cubic InAs(110)/trigonal Te(10-10)
functional: r2SCAN+rVV10 with HSE06 band edges
valence band lineup (InAs measured from Te): -0.506 eV
conduction band lineup (InAs measured from Te): -0.627 eV

a-SrO/4H-SiC insulator-semiconductor interface
functional: r2SCAN with hybrid band edges
remark: a learned potential made the glass
valence band discontinuity (barrier for holes): 1.86 eV